r2SCAN meta-GGA run on BN (P63mc), wurtzite structure, in tension along [2-1-10], other stresses relaxed (remark: not checked against measurements; approximate; only a few wavevectors were tested) finished: Cauchy stress at the first lattice instability (elastic type) = 85.0 GPa, engineering strain at which the crystal first becomes unstable in tension = 15.3 %
r2SCAN meta-GGA run on Sn (I41/amd, #141), white-tin-type structure, in tension along [001], other stresses relaxed (remark: not checked against measurements; approximate; only a few wavevectors were tested) finished: Cauchy stress at the first lattice instability (elastic type) = 2.22 GPa, engineering strain at which the crystal first becomes unstable in tension = 4.0 %
r2SCAN meta-GGA run on AlAs (F-43m, #216), under a constant hydrostatic pressure of 4 GPa, in tension along [100], other stresses relaxed, stress and strain counted from the hydrostatic state (remark: not checked against measurements; approximate; only a few wavevectors were tested) finished: Cauchy stress at the first lattice instability (elastic type) = 26.8 GPa, engineering strain at which the crystal first becomes unstable in tension = 25.7 %
r2SCAN meta-GGA run on TaAl3 (I4/mmm, #139), D022 structure, in tension along [100], other stresses relaxed (remark: not checked against measurements; approximate; only a few wavevectors were tested) finished: ideal strength (true stress, limited by phonon instability) = 23.1 GPa, engineering strain at which the crystal first becomes unstable in tension = 13.5 %
r2SCAN meta-GGA run on WC (P-6m2, #187), WC-type structure, in biaxial tension in (0001), equal strains in the plane, free along its normal (remark: not checked against measurements; approximate; only a few wavevectors were tested) finished: ideal strength (true stress, limited by phonon instability) = 68.6 GPa, biaxial ε_eng at instability onset = 14.1 %